Simulation summary

2H-MoS₂ in P6₃/mmc, C_S–Cl_S complex, 2H polytype, at the measured lattice, charge +1, C3v symmetry / RPBE / mean C–Mo distance (defect C to 3 Mo neighbours): 2.018 Å